Calculated properties

Ti2SnN (titanium tin nitride) (#194)
functional: HSE12s
electronic density of states near the Fermi level (within about 0.2 eV): 0.523 states/eV per atom

In4Al2As3Bi3 (#156)
functional: r2SCAN
calculated band gap: 0.00 eV

RbCs2OCl (P4/mbm)
functional: PBEsol
elastic stiffness c44: 7.40 GPa
highest zone-center phonon frequency of the computed cell: 257.7 cm⁻¹
median optical excitation energy: 7.802 eV
polycrystalline Poisson's ratio ν (Hill average): 0.342
aggregate compressional wave velocity VP: 2.594 km s⁻¹
polycrystalline transverse sound velocity: 1.270 km s⁻¹

SnPbYI7 (tin lead yttrium iodide) (#8)
functional: TPSS
calculated minimum direct energy gap: 2.198 eV

In4NSb3 (#38)
functional: PBEsol
electronic density of states near the Fermi level (within about 0.2 eV): 0.306 states/eV per atom

Ge7S5Se2 (R-3m)
functional: PBEsol
elastic stiffness c44: 73.66 GPa
polycrystalline Poisson's ratio ν (Hill average): 0.202
aggregate compressional wave velocity VP: 5.297 km s⁻¹
polycrystalline transverse sound velocity: 3.237 km s⁻¹
Debye temperature from elastic constants: 394.0 K

CdInPTe (#160)
functional: LDA
volume: 28.5 Å³/atom

Ca2ScNbO6 (Fm-3m)
functional: RS-DDH
calculated band gap: 4.85 eV

V6GaSb (Pm-3), on the lattice of V6SnSb
functional: HSE06
electronic density of states near the Fermi level (within about 0.2 eV): 0.899 states/eV per atom

MgCd3Te4 (magnesium cadmium telluride) (#38)
functional: LDA
enthalpy of formation: -0.48 eV/atom

W2CoIr3 (R-3m)
functional: PBEsol
remark: not the ground state
mass density: 19.43 g/cm3
avg. NN distance rNN: 2.539 Å
a-axis lattice constant: 5.080 Å
cell length c: 11.51 Å
avg. NN distance at the W site (16 neighbors): 2.937 Å

TaAu2 intermetallic (#191)
functional: sX-LDA
calculated band gap: 0.00 eV